DFT results

* gaseous MoO(NMe2)2, name: bis(dimethylamido)oxomolybdenum: B2GP-PLYP-D3(BJ)//ωB97X-D3(BJ) S–T gap E_triplet − E_singlet (without ZPVE) 0.33 eV
* gaseous MoCl4I⁺, singlet, cation of: tetrachloroiodomolybdenum: r²SCAN-D4//ωB97X-D3(BJ) (remark: a ground state's spin is unsure) S–T gap E_triplet − E_singlet (without ZPVE) 0.49 eV
* gaseous TaCl3(OH)⁻, singlet, anion of: trichloro(hydroxo)tantalum: r²SCAN-D4//ωB97X-D3(BJ) S–T gap E_triplet − E_singlet (without ZPVE) 0.15 eV
* gaseous Mo(MeCp)(CO)(NO), name: carbonyl(methylcyclopentadienyl)(nitrosyl)molybdenum: r²SCAN-D4//ωB97X-D3(BJ) S–T gap E_triplet − E_singlet (without ZPVE) 0.26 eV
* gaseous Zn(NHMe)⁺, singlet, cation of: (methylamido)zinc: B2GP-PLYP-D3(BJ)//ωB97X-D3(BJ) (remark: a ground state's spin is unsure; the ion is at best metastable) S–T gap E_triplet − E_singlet (without ZPVE) 0.15 eV
* gaseous Ti(NH2)3⁻, singlet, anion of: triamidotitanium: r²SCAN-D4//ωB97X-D3(BJ) (remark: a ground state's spin is unsure; more diffuse functions might bind the anion more; the ion is at best metastable) S–T gap E_triplet − E_singlet (without ZPVE) 0.06 eV
* gaseous WO2, name: tungsten dioxide: r²SCAN-D4//ωB97X-D3(BJ) S–T gap E_triplet − E_singlet (without ZPVE) 0.14 eV
* gaseous TiF3⁻, singlet, anion of: titanium trifluoride: ωB97M-V//ωB97X-D3(BJ) S–T gap E_triplet − E_singlet (without ZPVE) 0.16 eV
* gaseous HfCl(NH2), name: amidochlorohafnium: B2GP-PLYP-D3(BJ)//ωB97X-D3(BJ) (remark: the spin-orbit correction may lower a closed shell slightly too much) S–T gap E_triplet − E_singlet (without ZPVE) 0.56 eV
* gaseous Sc(OH), name: hydroxoscandium: PBE0-D3(BJ)//ωB97X-D3(BJ) S–T gap E_triplet − E_singlet (without ZPVE) 0.10 eV
* gaseous Rh(OAc)2⁺, singlet, cation of: bis(acetato)rhodium: r²SCAN-D4//ωB97X-D3(BJ) (remark: a ground state's spin is unsure) S–T gap E_triplet − E_singlet (without ZPVE) -0.13 eV
* gaseous ScCl2⁻, singlet, anion of: scandium dichloride: r²SCAN-D4//ωB97X-D3(BJ) S–T gap E_triplet − E_singlet (without ZPVE) 0.09 eV
* gaseous Se(NH2)⁺, singlet, cation of: amidoselenium: PBE0-D3(BJ)//ωB97X-D3(BJ) S–T gap E_triplet − E_singlet (without ZPVE) 0.12 eV
* gaseous ZrO, name: zirconium monoxide: ωB97M-V//ωB97X-D3(BJ) (remark: a ground state's spin is unsure; spin-contaminated) S–T gap E_triplet − E_singlet (without ZPVE) 0.13 eV
* gaseous Hf(MeCp)2Me⁻, singlet, anion of: methylbis(methylcyclopentadienyl)hafnium: ωB97M-V//ωB97X-D3(BJ) S–T gap E_triplet − E_singlet (without ZPVE) 0.34 eV
* gaseous ReO2Me, name: methyldioxorhenium: B2GP-PLYP-D3(BJ)//ωB97X-D3(BJ) S–T gap E_triplet − E_singlet (without ZPVE) 0.26 eV
* gaseous ZrEtCl2⁻, singlet, rearranged, anion of: dichloro(ethyl)zirconium: B2GP-PLYP-D3(BJ)//ωB97X-D3(BJ) (remark: a ground state's spin is unsure) S–T gap E_triplet − E_singlet (without ZPVE) 0.16 eV
* gaseous RuMeCl3, name: trichloro(methyl)ruthenium: ωB97M-V//ωB97X-D3(BJ) (remark: a ground state's spin is unsure) S–T gap E_triplet − E_singlet (without ZPVE) 0.10 eV, Eel(S = 2) − Eel(S = 0) 0.49 eV
* gaseous Ta(OEt)2⁺, singlet, cation of: diethoxotantalum: B2GP-PLYP-D3(BJ)//ωB97X-D3(BJ) (remark: a ground state's spin is unsure) S–T gap E_triplet − E_singlet (without ZPVE) 0.02 eV
* gaseous IrO2(OH), name: hydroxodioxoiridium: B2GP-PLYP-D3(BJ)//ωB97X-D3(BJ) S–T gap E_triplet − E_singlet (without ZPVE) 1.01 eV
* gaseous LaF, name: lanthanum monofluoride: PBE0-D3(BJ)//ωB97X-D3(BJ) S–T gap E_triplet − E_singlet (without ZPVE) 0.03 eV
* gaseous Pd(OAc)⁺, singlet, cation of: (acetato)palladium: PBE0-D3(BJ)//ωB97X-D3(BJ) S–T gap E_triplet − E_singlet (without ZPVE) 0.35 eV
* gaseous MoO2(OiPr)⁻, singlet, anion of: isopropoxodioxomolybdenum: r²SCAN-D4//ωB97X-D3(BJ) S–T gap E_triplet − E_singlet (without ZPVE) 0.17 eV
* gaseous GaMe2(AsH3)⁻, singlet, anion of: (arsine)dimethylgallium: r²SCAN-D4//ωB97X-D3(BJ) S–T gap E_triplet − E_singlet (without ZPVE) 0.50 eV